Computed values

We ran transition-state theory on rev-vdW-DF2//r²SCAN+rVV10 on the etch step (*O)2Si(OH)2 + H2O(g) + H2O(g) → (*O)Si(OH)3 + *OH + H2O(g) (H2O breaking the Si-O back bond, with a second H2O as the proton's relay) on hydroxylated α-quartz SiO$_2$(0001) (9.7 geminal silanols/nm²) (1.44 nm² cell) (remark: r2SCAN+rVV10 missed its lab check on barriers) and found that its common logarithm of the rate coefficient in s⁻¹ for crossing the barrier from the adsorbed state at 25 °C is -22.1, its common logarithm of the rate coefficient in s⁻¹ for crossing the barrier from the adsorbed state at 250 °C is -7.7 and its common logarithm of the rate coefficient in s⁻¹ for crossing the barrier from the adsorbed state at 600 °C is 0.1.
When the reaction Mo(CO)6 → Mo(CO)5* + CO (neutral ligand's displacement) on β-Si3N4(0001) with 6.0 NH2 and 6.0 NH per nm² (1.50 nm² cell) is calculated with transition-state theory on rev-vdW-DF2//r²SCAN+rVV10 (remark: not checked against measurements), the log10 of the rate coefficient in s⁻¹ for crossing the barrier out of the adsorbed state at 300 °C is 0.3 and the log10 of the rate coefficient in s⁻¹ for crossing the barrier out of the adsorbed state at 400 °C is 2.1.
We ran transition-state theory on rev-vdW-DF2//r²SCAN+rVV10 on the reaction O-Hf(C5H5)(NMe2)2* + H2O → O-Hf(C5H5)(NMe2)(OH)* + HNMe2 (co-reactant's ligand exchange; following O-H* + HfCp(NMe2)3 → O-Hf(C5H5)(NMe2)2* + HNMe2; the grafted Hf is bonded to one O of the surface) on amorphous Ta$_2$O$_5$ with a surface OH concentration of 4.7 per nm² (1.27 nm² cell) (remark: r2SCAN+rVV10 missed its lab check on barriers; a higher saddle may lie on the way; a lower path may exist; one patch of a glass that a learned potential made; the barrier may be largely the molecule's release from another site; the products lie above the transition state) and found that its log10 of the rate coefficient in s⁻¹ for crossing the barrier out of the adsorbed state at 300 °C is 8.4 and its log10 of the rate coefficient in s⁻¹ for crossing the barrier out of the adsorbed state at 400 °C is 8.9.
We ran transition-state theory on r²SCAN+rVV10 on the reaction Ge2H6(g) → Ge2H5* + H* (dissociative adsorption) at the two atoms of one dimer (bare Si and bare Si) on bare Si(001)-2×1 surface (2.36 nm² cell) (remark: this method missed its lab check on barriers) and found that its log10 of the rate coefficient in s⁻¹ for crossing the barrier out of the adsorbed state at 800 °C is 10.8 and its log10 of the rate coefficient in s⁻¹ for crossing the barrier out of the adsorbed state at 1000 °C is 11.0.
We ran transition-state theory on HSE06-D3(BJ)//r²SCAN+rVV10 on the etch step (*NH)2(*O)Si(OH) + HCl(g) → (*NH)(*O)SiCl(OH) + *NH2 (HCl breaking the Si-N back bond) on amorphous Si$_2$N$_2$O surface bearing 1.7 NH$_2$ groups, 3.4 OH groups and 3.4 NH groups per square nanometer (at the Si that starts bonded to O at 1.62, O at 1.66, N at 1.70 and N at 1.73 Å, whose 1.73 Å bond breaks, 1.18 nm² cell) (remark: r2SCAN+rVV10 missed its lab check on barriers; a higher saddle may lie on the way; a proton is already shared or passed in the adsorbed state; its edge-sharing tetrahedra may be unusually reactive; one patch of a glass that a learned potential made; one site of one small amorphous model; the saddle covers only a later part of the step; the surface is metastable, as it has a lower form) and found that its common logarithm of the rate coefficient in s⁻¹ for crossing the barrier from the adsorbed state at 25 °C is -3.7, its common logarithm of the rate coefficient in s⁻¹ for crossing the barrier from the adsorbed state at 250 °C is 3.3 and its common logarithm of the rate coefficient in s⁻¹ for crossing the barrier from the adsorbed state at 600 °C is 7.0.
When the reaction Si2H6(g) → Si2H5* + H* (dissociative adsorption) at the two atoms of one dimer (bare Si and bare Si) on uncovered Si$_{0.5}$Ge$_{0.5}$(001) growth surface with 2×1 surface symmetry (2.46 nm² cell) is calculated with transition-state theory on rev-vdW-DF2//r²SCAN+rVV10 (remark: r2SCAN+rVV10 missed its lab check on barriers; one random arrangement of the alloy), the log10 of the rate coefficient in s⁻¹ for crossing the barrier out of the adsorbed state at 800 °C is 10.4 and the log10 of the rate coefficient in s⁻¹ for crossing the barrier out of the adsorbed state at 1000 °C is 10.6.
When the reaction O-H* + O-Sn(NMe2)3* → (O)2Sn(NMe2)2* + HNMe2 (later ligand exchange; following O-H* + Sn(NMe2)4 → O-Sn(NMe2)3* + HNMe2; the grafted Sn is bonded to one O and one OH of the surface) on hydroxylated wurtzite ZnO(0001) with 5.6×10¹⁴ cm⁻² bridging OH groups (1.08 nm² cell) is calculated with transition-state theory on rev-vdW-DF2//r²SCAN+rVV10 (remark: r2SCAN+rVV10 missed its lab check on barriers; the polar slab has an unscreened field; the products lie above the transition state), the log10(k/s⁻¹) at 100 °C is 8.4, the log10(k/s⁻¹) at 200 °C is 9.4, the log10(k/s⁻¹) at 300 °C is 10.0 and the log10(k/s⁻¹) at 400 °C is 10.5.